{"formula": "alpha-CaB2H8", "sg": "Fddd", "case": "neutral Li interstitial, 44-atom cell", "xc": "AM05", "theoretical largest energy gap near the Fermi level [eV]": 4.740, "theoretical electronic gap between occupied and empty levels [eV]": 0.000}
{"formula": "AgAl", "sg": "P3m1, trigonal", "xc": "LAK", "density of electronic states g(E) within roughly 0.4 eV on either side of the Fermi level [states/eV per atom]": 0.281}